Calculated properties

monoclinic Na2TlGdCl6 (No. 4) by r²SCAN (remark: the magnetic order is undecided) -> largest site-resolved magnetic moment 6.95 μB, saturation magnetization 0.30 T, energy of the lowest non-ferromagnetic order relative to the ferromagnetic state 0.0 meV per magnetic atom